intermetallic Sr2Ga2Bi in Cmmm, (001)-plane biaxial strain: +3% by r²SCAN+SOC -> D(E) averaged from about 0.2 eV below to about 0.2 eV above E_F 0.551 states/eV per atom, strain energy 10.27 meV per atom, direction-averaged in-plane stress σ_ip (positive for tension) 1.669 GPa
intermetallic Sc2ZrTiCo4 in P4/mmm, (100)-plane biaxial strain: +1.2% by PBEsol -> atomic volume 14.6 Å³/atom